First-principles data

Compound, Space group, Case, Theory, Remark, Result
Zn-on-Hf substitutional defect near the amorphous HfO2/amorphous InGaZn4O7 heterointerface, -, "1.1 Å into the amorphous HfO2 from interface 2, at a site bonded to 6 O", TASK, one site in one model; involves a charge at which the stack's own anions bond to each other; not converged with the cell's size; the same calculation in HSE06 missed its lab check, effective correlation energy U (charge -1) 0.07 eV
normal spinel Al2MgO4, -, Br_O, r2SCAN with HSE06 band edges, the carriers may be the host's own; a charge may not be stable; such peaks were too low in GaN; this method missed its lab check on levels, emission peak if radiative (electron capture at charge +2) 5.97 eV
diamond cubic Si, -, "Cu_i-Sn_Si complex, net spin 0 μB at charge +1 and 1 μB at charge 0", HSE, "depends on the cell's size; such barriers missed their lab check, and real ones can be far lower", Marcus capture barrier (electron capture at charge +1) 0.15 eV
bare Cu(110), -, "ordered monolayer of the thiol C6H6S (R-SH → RS* + ½ H2, R = phenyl)", BEEF-vdW on rev-vdW-DF2 geometries, "not checked against measurements; without the metal adatoms that real thiolates bind; a thicker slab binds a little more weakly; a small difference, which magnifies errors", "reaction energy per added molecule (on going from 3.72 to 4.46 per nm², negative if favourable) -1.4 eV"
"amorphous multicomponent oxide with In, Ga and Zn cations in a mole ratio of 1:1:4", -, "Zn atom (bonded to 4 O; 3.74 Å from the defect) at an O vacancy with one H 3.4 Å away (charge -1; as H on metal; the missing O was bonded to 1 Ga and 2 Zn; the metals nearest to the vacant site are Zn at 1.6 Å, Zn at 1.7 Å, Zn at 2.1 Å, Zn at 2.2 Å and Zn at 3.3 Å)", LAK on r2SCAN geometries, "such values missed their lab check; a learned potential made the glass; it may ionize in a larger cell; metals trap two of the electrons, and in HSE06 such forms are almost never as stable as charge +1; includes a lasting rearrangement of the glass", quadrupole coupling C_Q of ⁶⁷Zn -22.5 MHz
SiO2 on Si0.5Ge0.5(001) pseudomorphic to Si, -, O atom (bonded to 2 Si at 1.62 to 1.64 Å with an angle of 138°; 2.5 Å from the defect's centre; 0.8 Å into the Si0.5Ge0.5 from the interface) at interstitial H (charge -1; 1.0 Å into the amorphous SiO2 from the interface) in a stack, r2SCAN ΔSCF on HSE06 geometries, atoms' shifts narrowly missed their lab check; one small model of the interface; the alloy is an ordered stand-in; includes a wider rearrangement of the stack; atoms move off their sites; includes this model's interface dipole, core-level O 1s binding-energy shift (relative to the mean line inside the amorphous SiO2 without the defect) -1.93 eV
single interstitial Ni atom in a-MgSiO3, -, "charge -1, mean over cells' lowest sites", r²SCAN, a learned potential made the glass, Bader charge of Ni 0.26 e; net spin moment 1 μB
single Zn adatom at a close-packed step on vicinal Mo(110), -, -, GGA-PBEsol, the same calculation in r2SCAN+rVV10 missed its lab check on barriers, "hopping barrier on the upper terrace 0.251 eV; hopping barrier along the step's foot 0.348 eV; barrier for descending the step by a hop, from its upper edge 0.495 eV; Ehrlich-Schwoebel barrier by a hop (descent saddle less terrace saddle) 0.320 eV"
TaN, P-6m2, "Cl trapped at a vacancy of Ta, Cl next to 6 N and 7 Ta, including the vacancy's formation, Cl taken from HCl with release of H2, removed Ta referred to the pure element", PBEsol on rescaled r2SCAN geometries, not checked against measurements, solution energy (without zero-point energy) 7.55 eV; solution energy (with zero-point energy from r2SCAN) 7.55 eV
"amorphous multicomponent oxide with In, Ga and Zn cations in a mole ratio of 2:1:3", -, "Ga atom (with a share of the trapped electrons; neighbours O at 1.84, 1.87 and 1.90 Å; nearest metal Zn at 2.45 Å; 2.87 Å from the defect) at an O vacancy holding one H (charge -1; as H on metal; the missing O was bonded to 2 In and 2 Zn; nearest metals In at 2.2 Å, In at 2.3 Å, Zn at 2.4 Å, Ga at 2.9 Å and Zn at 3.0 Å)", HSE06 ΔSCF on r2SCAN geometries, "not checked against measurements; a learned potential made the glass; it may ionize in a larger cell; metals trap two of the electrons, and in HSE06 such forms are almost never as stable as charge +1; without the cell's charged background, about 0.2 eV higher per unit of positive charge", core-level Ga 2p binding-energy shift (relative to its element's mean in the defect-free film) -1.02 eV
CH2NH(ads) → CH2N(ads) + H(ads) on CoSi2(110) with mixed Co/Si termination, -, -, rev-vdW-DF2, not checked against measurements, reaction energy (each species adsorbed separately) 0.36 eV
reaction Al(CH3CH(CH2)CH3)(MeCp)* → Al(CH3CH(CH2)CH3)* + (MeCp)* on Al-terminated D023-ZrAl3(110), -, -, harmonic transition-state theory on RPBE//rev-vdW-DF2, "no saddle, as the path falls straight to the products", "log10 of the backward rate constant in s⁻¹ (300 °C, per site at unit coverages) 8.6"